{"compound": "diamond cubic Si", "space_group": "Fd-3m, no. 227", "system": "substitutional Tc impurity, charge 0, spin 1/2, about D2d symmetry, nucleus: Si with 4 Si at 2.36 Å, 5.93 Å from the atom with the most spin, mean of 4 alike", "method": "r²SCAN on HSE06 geometries", "spin density integrated over the atom's Voronoi cell [electrons]": 0.004}
{"compound": "4H-SiC", "system": "P-for-Si substitution neighboring the C self-interstitial, 4H polytype, charge 0, spin 1/2, on the hexagonal site of Si, about Cs symmetry, nucleus: Si with 5 C at 1.86 to 2.21 Å, 2.21 Å from the atom with the most spin, mean of 2 alike", "method": "r²SCAN on HSE06 geometries", "spin density integrated over the atom's Voronoi cell [electrons]": 0.031}